| Formula | Space group | Case | Theory | Specific surface energy [J/m2] |
|---|---|---|---|---|
| (100)-oriented CoCu2O4 surface | #227 | - | r2SCAN+U+rVV10 | 1.29 |
| Zn2SnGeN4 | Pmn21 | (010) surface | r2SCAN | 1.12 |
| (12-31)-oriented Ru6Ta7B8 surface | #175 | - | r2SCAN | 2.90 |
| BaGeTeO6 | P312 | (2-1-12) surface | r2SCAN | 0.86 |